BeCd2ZnTe4 in R3m, +2% biaxial strain in the (0001) plane | HSE06 | strain perpendicular to the (0001) plane -1.232 %
Ga3P2As in P3m1, biaxially strained by -0.75% in the (0001) plane | PBEsol | strain perpendicular to the (0001) plane 0.345 %
MgZnO2 in R3m, +2% biaxial strain in the (0001) plane | PBEsol | strain perpendicular to the (0001) plane -1.482 %
In5NP2As2 in R3m, biaxially strained by -1.6% in the (0001) plane | r2SCAN | strain perpendicular to the (0001) plane 0.955 %
ordered W0.75Mo0.25Se2 in P-6m2, biaxially strained by +1.2% in the (0001) plane | r2SCAN+rVV10 | strain perpendicular to the (0001) plane -0.537 %
ordered In1.5Al0.5Se3 in R3, biaxially strained by +0.75% in the (0001) plane | r2SCAN | strain perpendicular to the (0001) plane -0.589 %
MgCd2S3 in P3m1, biaxially strained by +3.6% in the (0001) plane | PBEsol | strain perpendicular to the (0001) plane -3.125 %
BeCd2Te3 in P3m1, -1.2% biaxial strain in the (0001) plane | r2SCAN | strain perpendicular to the (0001) plane 0.792 %